Q: What does RPBE give for nitrogen adatom on a clean tantalum (110) surface (at an adsorbate coverage of 0.81 per square nanometre)?
A: The shortest bond length between an N atom of the adsorbate and an Ta atom of the surface is 2.04 Å.

Q: What does r2SCAN ΔSCF on r2SCAN+rVV10 geometries give for a Mo atom (in ClMoO2; bonded to 2 O and Cl, and to Si of the surface) of the adsorbed product of the step Si-H* + MoO2Cl2 → Si-MoO2Cl* + HCl on hydrogen-terminated silicon (111) with one hydrogen atom on each outermost silicon atom (surface concentration Γ = 0.87 nm⁻²) (remark: not checked against measurements; the product may have lower forms; less sure, as electrons probably drifted into a level that the hole pulls down; less sure for a transition metal in a compound)?
A: The Mo 3d5/2 CLS (reference: Mo bonded to 2 O and 2 Cl in MoO2Cl2 gas) is -4.12 eV and the final-state term of ΔE_B(Mo 3d5/2) relative to Mo coordinated to 2 O and 2 Cl in gaseous MoO2Cl2 is -2.86 eV.

Q: What does r2SCAN+rVV10 give for the reaction Mo(C6H6)2 → C12H11Mo* + H* (by C-H scission) at a full inhibitor layer of acetylacetone (enol) (bound by Hacac → C5H7O2* + ½ H2; 3.3 per nm²), less one molecule per cell, on bare Mo(110) surface (supercell area of 1.54 nm²) (remark: not checked against measurements; a spectator ligand has slipped on or left its metal; a structure isn't fully relaxed; from a constrained structure, not a true saddle)?
A: The saddle-point energy relative to the isolated reactants is 1.59 eV, the energy barrier with respect to the adsorbed state is 2.40 eV and the ΔE_TS, inhibited minus uninhibited surface, each at its best site is 4.94 eV.

Q: What does RPBE//rev-vdW-DF2 give for atomic H adsorbed on Al-terminated θ-CuAl2(001) precovered with 4.8 N(CH3)2 per nm² (A = 1.46 nm²) (remark: the same calculation in rev-vdW-DF2 missed its lab check on clean surfaces; the surface itself rearranges; the search may have missed a lower arrangement of the layer)?
A: The formation energy referenced to gas-phase H2 is 0.17 eV and the ΔΔE_ads vs. clean surface (positive = weaker binding) is 0.20 eV.

Q: What does rev-vdW-DF2 give for SiCl2 adsorbed on Si-terminated C54 TiSi2(111) with 17.6 × 10¹⁴ atoms/cm² of predeposited Si (A = 1.36 nm²) (remark: this method missed its lab check on clean surfaces; the surface itself rearranges; the layer rearranges into a lower form than its reference; the layer has a lower arrangement that the search missed; the search may have missed a lower arrangement of the layer)?
A: The adsorption energy ΔE_ads (exothermic negative) is -2.91 eV and the ΔΔE_ads vs. clean surface (positive = weaker binding) is -0.95 eV.

Q: What does DFT (PBEsol) give for Pd_5 cluster on the clean Ta-terminated θ-TaN(0001) surface (lowest-energy non-flat-lying structure)?
A: The shortest intracluster Pd–Pd distance is 2.57 Å, the closest contact with a surface Ta atom is 2.58 Å, the Bader charge transfer from the cluster to the support (positive when the cluster loses electrons) is -2.58 e, the net Hirshfeld spin moment of the cluster is 0.0 Bohr magnetons and the E_adh (vs. isolated cluster at its as-adsorbed geometry, positive if bound) is 15.98 eV.

Q: What does DFT (r2SCAN) give for scandium and vanadium co-doped tetragonal-phase ZrO2 (P42/nmc), at 6.25% and 6.25% of cation sites, respectively (stress-free, Zr28Sc2V2O64 SQS supercell, one configuration) (remark: the same calculation in r2SCAN+rVV10 missed its lab check; the tetragonal cell is distorted, and is tetragonal only on average; the cell is held, and may deform if free)?
A: The ⟨ε^S⟩, static relative permittivity is 46.1, the minimum principal value of the static relative permittivity tensor at fixed strain is 22.1, the intermediate principal low-frequency dielectric constant at constant strain, ionic plus electronic is 46.2 and the maximum principal value of the clamped static dielectric tensor (constant strain) is 70.0.

Q: What does rev-vdW-DF2 give for the reaction Ru(Me-amd)2(CO)2* → Ru(Me-amd)(CO)2* + Me-amd* on Ru(0001) precovered with 5.0 H per nm² (1.59 nm² cell, Me-amd: N,N'-dimethylacetamidinate) (remark: this method missed its lab check on clean surfaces' barriers; the search may have missed a lower arrangement of the layer; DFT didn't follow the whole path; the clean surface's value is doubtful)?
A: The E_TS(covered) − E_TS(clean), both relative to the gas phase is 0.06 eV.

Q: What does DFT-LDA give for rutile TiO2 with 1 Sc for Ti and 1 Sb for Ti in 8 formula units (lowest arrangement found, stress-free, space group C2/m, the ideal rutile cell's axes a ≤ b, single domain at 0 K and fixed strain) (remark: the same calculation in r2SCAN+rVV10 missed its lab check; undoped rutile TiO2 comes out much too soft)?
A: The ⟨ε_s⟩ is 104, the a-axis static dielectric constant is 74.5, the zero-frequency dielectric constant for E ∥ b is 74.5 and the zero-frequency relative permittivity for E ∥ c is 162.

Task: estimate the r2SCAN+rVV10 result for the etch step HF(g) → F (on 1 Ti) + H (on 1 N) (HF splitting its H-F bond, starting over Ti and N) on bare TiN(100) (1.16 nm² cell) (remark: not checked against measurements; no saddle was found).
Answer: reaction barrier with respect to the path's starting point 0.00 eV

Q: What does DFT (PBEsol) give for the bcc Mo(001) / Ru-terminated CsCl-type RuAl(001) junction (listed from the bottom up, strained by up to 2.8%, close-packed rows parallel) (remark: the same calculation in r2SCAN missed its lab check; an idealized interface)?
A: The interfacial work of adhesion, RuAl overlayer on Mo is 7.53 J/m².

Task: estimate the a collision-limit estimate on PBE0-D3(BJ) result for the gas-phase reaction SiF3(Me-amd) → SiF3 + Me-amd (Me-amd: N,N'-dimethylacetamidinato) (remark: not checked against measurements).
Answer: upper-limit estimate of log10(k_∞ / s⁻¹) at T = 200 °C -29.0, upper-limit estimate of log10(k_∞ / s⁻¹) at T = 300 °C -20.5 and upper-limit estimate of log10(k_∞ / s⁻¹) at T = 400 °C -14.5

Q: What does B2GP-PLYP-D3(BJ)//ωB97X-D3(BJ) give for gaseous CH2FCHF2 (name: 1,1,2-trifluoroethane)?
A: The vertical ionization energy is 12.68 eV and the IP_ad is 11.45 eV.

Q: What does r2SCAN-D4//ωB97X-D3(BJ) give for the gas-phase dissociation Hdmae → CH2NMe2 + CH2OH (parent molecule: 2-dimethylaminoethanol) (remark: not checked against measurements)?
A: The D_0 is 3.02 eV.

Task: estimate the PBE0-D3(BJ)//ωB97X-D3(BJ) result for the gas-phase reaction Ga(allyl) → Ga + allyl (remark: not checked against measurements).
Answer: D_0 2.24 eV

Task: estimate the DFT (r2SCAN) result for the face-centred cubic Ir(111) / Cl / face-centred cubic Ir(111) stack with Cl at 6.9 × 10¹⁴ cm⁻² (written bottom/top, close-packed rows ∥, the two leads aligned with each other) (remark: an idealized interface).
Answer: mean net Bader charge on interlayer Cl -0.38 e and smallest distance between an chlorine atom and any iridium atom 2.40 Å

Task: estimate the HSE06 on r2SCAN geometries result for ZnO (P63mc) with Sc on 6.25% of the Zn sites (2.6×10²¹ cm⁻³) (periodic array of neutral dopants, at the undoped r2SCAN lattice, no spin-orbit coupling) (remark: this method missed its lab check).
Answer: free-carrier optical mass for light polarised along c (rigid-band host, equal electron concentration) 0.538 m_e and rigid-band optical mass m*_opt perpendicular to c of the undoped crystal at matched electron density 0.557 m_e

Task: estimate the LAK on r2SCAN geometries result for an O atom (neighbours Ga at 1.88 Å (which has 5 O), In at 2.04 Å (5 O), In at 2.18 Å (4 O); 3.87 Å from the defect) at an O vacancy holding one H (charge -1; as H on metal; the missing O was bonded to 1 In, 1 Ga and 2 Zn; nearest metals In at 1.7 Å, In at 2.1 Å, Zn at 2.2 Å, Ga at 2.7 Å and Zn at 3.2 Å) in amorphous In-Ga-Zn oxide (In:Ga:Zn = 1:1:2) (remark: such values missed their lab check; a learned potential made the glass; metals trap two of the electrons, and in HSE06 such forms are almost never as stable as charge +1; includes a lasting rearrangement of the glass).
Answer: nuclear quadrupole coupling constant C_Q of ¹⁷O 3.14 MHz and quadrupolar asymmetry parameter η_Q 0.61

Task: estimate the DFT (PBEsol) result for nickeline (nickel arsenide) in P6_3/mmc (remark: the lattice has imaginary phonons at 295 K in one or more functionals).
Answer: unit-cell parameter a 3.5995 Å and cell parameter along the c axis 4.9441 Å
In the lab, NiAs (P63/mmc) shows a = 3.618, c = 5.034 Å (niccolite, 298 K, X-ray diffraction).

Task: estimate the DFT (r2SCAN) result for an O atom (neighbours Zn at 1.93 Å (which has 4 O), In at 2.19 Å (4 O), In at 2.31 Å (6 O), In at 2.36 Å (7 O); 3.24 Å from the defect) at interstitial H (charge -1; as H on metal; nearest metals In at 1.8 Å, Zn at 2.3 Å, Zn at 2.7 Å, Zn at 2.9 Å and Zn at 3.0 Å) in amorphous In-Zn oxide (In:Zn = 1:1) (remark: not checked against measurements; a learned potential made the glass; usually not the lowest form at this charge; includes a lasting rearrangement of the glass; without the cell's charged background, about 0.2 eV higher per unit of positive charge; with the core hole its sign may differ).
Answer: initial-state chemical shift of the O 1s binding energy from its mean in the defect-free film -0.43 eV and defect-induced initial-state shift in the O 1s binding energy of the same atom -0.16 eV

Task: estimate the ωB97M-V/SMD//B3LYP-D4 result for the first intermediate in the cleavage of the Ge–Si bond of the SiGe cluster model Ge(SiH3)2F-SiH3 by OH⁻ in water (3 further explicit waters, etchant at 1 mol/L, associative path; at this point: adduct).
Answer: Wiberg bond index of the Ge–Si bond to the leaving group 0.97, IAO charge on the central Ge atom 0.34 e, q_IAO(leaving Si) 0.45 e and Ge-O Wiberg bond order (new bond) 0.54

Task: estimate the r2SCAN+rVV10 result for silicon-doped tetragonal HfO2 (P42/nmc) with 6.25% of cation sites taken by Si and 1.56% of O sites empty without charge compensation (stress-free, Hf30Si2O63 SQS supercell, one configuration) (remark: not checked against measurements; the tetragonal cell is distorted, and is tetragonal only on average).
Answer: bulk modulus (Voigt–Reuss–Hill average) 212 GPa and shear modulus (Voigt–Reuss–Hill average) 38 GPa

Q: What does DFT (PBEsol) give for P21/c Hf0.5Zr0.5O2 with 12.5% of the cations replaced by La, charge-balanced by O vacancies at 3.12% site concentration (stress-free, Hf14Zr14La4O62 SQS supercell, one configuration)?
A: The ⟨ε^S⟩, static relative permittivity is 20.5, the minimum principal value of the static relative permittivity tensor at fixed strain is 17.7, the intermediate principal low-frequency dielectric constant at constant strain, ionic plus electronic is 21.1 and the maximum principal value of the clamped static dielectric tensor (constant strain) is 22.8.

Task: estimate the B2GP-PLYP-D3(BJ)//ωB97X-D3(BJ) result for the reaction PH2I(g) → PH2(g) + I(g) (remark: not checked against measurements).
Answer: D_0 2.07 eV